First-principles data

Compound  Method  Result
Al(CH3CH(CH2)CH3)Cp adsorbed on Al/Cu-terminated η2-CuAl(001) (axes b < c < a)  rev-vdW-DF2  d_min(Al–Cu), adsorbate Al to surface Cu 2.33 angstrom; shortest aluminum-aluminum bond from adsorbate to surface 3.09 angstrom; d_min(C–Al), adsorbate C to surface Al 2.34 angstrom; r_max(Al–C), adsorbate-internal bonds 2.31 angstrom; longest C-C bond length in the adsorbate 1.53 angstrom
Al(C2H5)2 on θ-CuAl2(101), Al/Cu termination  rev-vdW-DF2  d_min(Al–Cu), adsorbate Al to surface Cu 2.43 angstrom; shortest aluminum-aluminum bond from adsorbate to surface 2.93 angstrom; d_Al–C of the adsorbed species 1.99 angstrom; r(C–C) within the adsorbate 1.54 angstrom